DFT results

Task: estimate the rev-vdW-DF2 result for an antiparallel bilayer of boron phosphide in Ab Cb stacking (sites lettered from the bottom, anions in capitals) (remark: not checked against measurements).
Answer: energy relative to Ab Ba stacking -48.45 meV per unit cell, interlayer spacing between the facing atomic planes 3.592 Å, interlayer shear mode of rigid layers 34.1 cm-1 and interlayer breathing mode of rigid layers 72.7 cm-1